Simulation summary

[transition-state theory on rev-vdW-DF2//r2SCAN+rVV10] amorphous SiO2 with 4.1×10¹⁴ OH/cm², reaction O-H* + Ru(EtCp)(dmpd) → O-Ru(EtCp)* + Hdmpd (Ru(EtCp)(dmpd) = (2,4-dimethylpentadienyl)(ethylcyclopentadienyl)ruthenium) at a full inhibitor layer of butylphosphonic acid (bound by BuPO3H2 + OH* → PC4H10O3* + H2O; 3.4 per nm²), surface cell area 1.45 nm², p = 10 Pa (remark: not checked against measurements; from a constrained structure, not a true saddle; one patch of a glass that a learned potential made; the final products' energy is unknown; the slab has a lower form; with estimated vibrations): log10 of the net rate per site in s⁻¹, ignoring competing reactions (150 °C) = -37.4, log10 of the net rate per site in s⁻¹, ignoring competing reactions (250 °C) = -30.6, log10 of the net rate per site in s⁻¹, ignoring competing reactions (350 °C) = -25.9
[transition-state theory on r2SCAN+rVV10] bare W(110), reaction Mo(NtBu)2(NMe2)2 → Mo(NtBu)2(NMe2)* + NMe2* (Mo(NtBu)2(NMe2)2 = bis(tert-butylimido)bis(dimethylamido)molybdenum) at a full inhibitor layer of trimethoxy(propyl)silane (bound by Si(nPr)(OMe)3 → SiC5H13O2* + CH2O* + ½ H2; 2.0 per nm²), less one molecule per cell,, 1.48 nm² cell, gas at 10 Pa (remark: not checked against measurements; a higher saddle may lie on the way; an unconfirmed saddle; the product can fall back, so it assumes a further step that takes 1 s; the reference layer relaxed to a lower form; with estimated vibrations): log10 of the net rate per site in s⁻¹, ignoring competing reactions (150 °C) = 0.0, log10 of the net rate per site in s⁻¹, ignoring competing reactions (250 °C) = -0.2, log10 of the net rate per site in s⁻¹, ignoring competing reactions (350 °C) = -3.0
[transition-state theory on r2SCAN+rVV10] clean Ru(0001) surface, reaction Hf(NMe2)4 → Hf(NMe2)3* + NMe2* (Hf(NMe2)4 = tetrakis(dimethylamido)hafnium) at a full inhibitor layer of butanoic acid (bound by nPrCOOH → C4H7O2* + ½ H2; 6.3 per nm²), surface cell area 1.57 nm², p = 10 Pa (remark: not checked against measurements; a structure isn't fully relaxed; a surface atom is drawn up, over an unknown barrier; from a constrained structure, not a true saddle; the final products' energy is unknown; the inhibitors move aside, over an unknown barrier; with estimated vibrations): log10 of the net rate per site in s⁻¹, ignoring competing reactions (150 °C) = -88.3, log10 of the net rate per site in s⁻¹, ignoring competing reactions (250 °C) = -72.7, log10 of the net rate per site in s⁻¹, ignoring competing reactions (350 °C) = -62.1
[transition-state theory on ωB97M-V//r2SCAN+rVV10] a-Si3N4 with 4.3 NH2/nm² and 4.3 NH/nm², reaction [C6H4N3]* + Mo(CO)6 → [C6H4N3]Mo(CO)5* + CO at a full inhibitor layer of benzotriazole (bound by benzotriazole + NH2* → C6H4N3* + NH3; 3.4 per nm²), less one molecule per cell,, surface cell area 1.16 nm², p = 10 Pa (remark: not checked against measurements; an unconfirmed saddle; its edge-sharing tetrahedra may be unusually reactive; one patch of a glass that a learned potential made; the separated products may be too high; the slab has a lower form; with estimated vibrations): log10 of the net rate per site in s⁻¹, ignoring competing reactions (150 °C) = -6.3, log10 of the net rate per site in s⁻¹, ignoring competing reactions (250 °C) = -5.1, log10 of the net rate per site in s⁻¹, ignoring competing reactions (350 °C) = -4.2